{"compound": "BaPdZnSb2", "space_group": "P4/nmm", "system": "(110) surface, 7.1 Å film", "method": "HSE", "density of states within about 0.2 eV of the Fermi level [states/eV per atom]": 0.305}
{"compound": "RhNbZr₂", "space_group": "P4/mmm, tetragonal", "system": "(110)-oriented surface, 9.3 Å thick", "method": "r²SCAN", "density of states within about 0.2 eV of the Fermi level [states/eV per atom]": 0.966}
{"compound": "Al₂Co₃Ti₅", "space_group": "P4/mmm, tetragonal", "system": "(110)-oriented surface, 6.1 Å thick", "method": "BEEF-vdW", "density of states within about 0.2 eV of the Fermi level [states/eV per atom]": 0.957, "spin polarisation near the Fermi level [%]": 0.88, "largest spin moment on one atom [μB]": 0.277}
{"compound": "CuSrBaGe", "space_group": "R3m, rhombohedral", "system": "(11-20)-oriented surface, 4.3 Å thick", "method": "optB88-vdW", "density of states within about 0.2 eV of the Fermi level [states/eV per atom]": 0.703}
{"compound": "YZn3", "system": "(001) film, about 10 Å thick", "method": "r²SCAN", "density of states within about 0.2 eV of the Fermi level [states/eV per atom]": 0.614}
{"compound": "AgCo₅Ti₄", "space_group": "P4/mmm, tetragonal", "system": "(110)-oriented surface, 6.3 Å thick", "method": "BEEF-vdW", "density of states within about 0.2 eV of the Fermi level [states/eV per atom]": 0.796}
{"compound": "Zn₂Hf₃", "space_group": "P4/mmm, tetragonal", "method": "optPBE-vdW", "density of states within about 0.2 eV of the Fermi level [states/eV per atom]": 0.611}
{"compound": "Zr3CoAl3Sn2", "space_group": "P-62m", "method": "r²SCAN", "density of states within about 0.2 eV of the Fermi level [states/eV per atom]": 0.359, "spin polarisation near the Fermi level [%]": -13.76, "largest spin moment on one atom [μB]": 1.083}
{"compound": "Y2TeS", "space_group": "P63/mmc", "system": "(11-20) surface, 4.0 Å film", "method": "DFT-LDA", "density of states within about 0.2 eV of the Fermi level [states/eV per atom]": 0.781}
{"compound": "PdRuAs", "space_group": "F-43m, cubic", "system": "(110)-oriented surface, 6.1 Å thick", "method": "GGA-PBEsol", "density of states within about 0.2 eV of the Fermi level [states/eV per atom]": 0.930}
{"compound": "Rb2OsF6", "space_group": "Fm-3m", "method": "GGA-PBEsol", "density of states within about 0.2 eV of the Fermi level [states/eV per atom]": 0.891, "spin polarisation near the Fermi level [%]": -100, "shear modulus (Hill average) [GPa]": 3.46, "Young's modulus (Hill average) [GPa]": 9.70, "elastic constant C11 [GPa]": 18.36, "elastic constant C12 [GPa]": 15.40}
{"compound": "Zn₂Cu₂Au₂Pd", "system": "(001) film, approximately 12 Å thick, indexed in the ordered unit cell, with Cd on the outermost Au sites", "method": "HSE", "remark": "doubtful", "density of states within about 0.2 eV of the Fermi level [states/eV per atom]": 0.321}